Computed values

Formula; Space group; System; Method; Result
Pd14SnSb; No. 123; -; PBEsol; electronic density of states near the Fermi level (within about 0.4 eV) 1.041 states/eV per atom
Ge5Si2C9; No. 6; Li_Si defect (next to 1 C), 12.5% Li doping; vdW-DF; electronic density of states near the Fermi level (within about 0.4 eV) 0.153 states/eV per atom
rock-salt InP; -; -; HSEsol; electronic density of states near the Fermi level (within about 0.4 eV) 0.399 states/eV per atom
Pd5BiSe; No. 123; -; LDA; electronic density of states near the Fermi level (within about 0.4 eV) 0.614 states/eV per atom
ScPt2Zn; No. 139; -; optB88-vdW; electronic density of states near the Fermi level (within about 0.4 eV) 0.322 states/eV per atom
TaMoS3Se; No. 164; neutral Se_S defect (site 3 of 3), periodic cell with 36 atoms; optB88-vdW; electronic density of states near the Fermi level (within about 0.4 eV) 0.335 states/eV per atom
MoMnGaN; No. 164; neutral Mo_Mn defect, periodic cell with 32 atoms; PBEsol; "electronic density of states near the Fermi level (within about 0.4 eV) 0.651 states/eV per atom; spin polarization ratio near the Fermi energy -21.69 %; M_tot per cell 13.15 Bohr magnetons; max. atomic spin moment ms 1.941 Bohr magnetons"
La3Se4; I-43d; P substituting for Se, 12.5% P; HISS; electronic density of states near the Fermi level (within about 0.4 eV) 0.395 states/eV per atom